[PBEsol] Ag2HgI2S (#36): calculated lowest direct band-gap energy E_dir = 1.113 eV
[HSE06] Co2Mg3Y2 (#65) (remark: doubtful: it includes the strain energy of another functional's geometry): ΔHf = 0.06 eV/atom
[PBEsol] CaMg2Zn9 (C2/m), neutral Ca-on-Mg antisite, 36-atom cell, from the pure elements: E_form = -0.29 eV
[r²SCAN] NiS6Ti3 (11-20) (#148), 11.5 Å thick: surface energy = 0.63 J/m2
[HSE12s] Hf2MnRh (P4/mmm), neutral Rh-on-Mn antisite, 32-atom cell: mean density of states in a window of roughly ±0.4 eV centred on EF = 0.297 states/eV per atom
[AM05] Cu3NiTe4 (P-43m), Br substituting for Te, 1 in 16: mean density of states in a window of roughly ±0.4 eV centred on EF = 0.627 states/eV per atom
[HSE06] AlMoV2 (#40) (remark: doubtful: it includes the strain energy of another functional's geometry): ΔHf = -0.24 eV/atom
[LDA] AgCuO4Sc2 (#12): direction-averaged hole mass mh (harmonic mean) = 1.440 m_0
[HSE06] Cu2PSe4 (101) (#121), 9.7 Å thick: mean density of states in a window of roughly ±0.2 eV centred on EF = 0.571 states/eV per atom
[HSE06@PBE] YAuO2 (P63/mmc), (10-10) surface, 9.2 Å film: EA = 2.44 eV
[r²SCAN] cubic Laves phase Co2Ti, point defect Cu_Ti, sublattice concentration 1/8: lattice parameter a = 6.556 Å, ⟨d⟩ from the doped site to its 16 NNs = 2.725 Å, volumetric strain based on volume per atom = -1.018 %
[PBEsol] Ta4W3 (Cm): Debye temperature (elastic) = 286.1 K
[HSE06] GaKSe2 (001) (#15), 5.4 Å thick: average nearest-neighbor distance = 2.553 Å, height difference between the highest and lowest nuclei in the film = 3.483 Å, separation of the closest pair of atoms = 2.236 Å
[rVV10] In4S3Se2Te (#8), point defect As_Se (site 1 of 2), sublattice concentration 1/6: mean density of states in a window of roughly ±0.4 eV centred on EF = 0.282 states/eV per atom
[PBEsol] LiMnNaS2 (#1), point defect V_Li^{0}, 30-atom simulation cell (remark: doubtful: it relaxed to a cell whose proportions differ from the given one's by over 8%): calculated largest spacing between adjacent energy levels near the Fermi level = 1.016 eV, calculated energy gap between occupied and unoccupied states = 0.000 eV
[PET-MAD-S 1.6 (machine-learned potential)] Sr4PbS5 (I4/mmm): V/N = 27.5 Å3/atom